Computed values

## Mo2Pt3Au3 [P4mm]
PBE results
a: 3.996 Å
c lattice constant: 8.253 Å

## TiVSi4 [F222]
PBEsol results
average volume per atom: 13 A^3/atom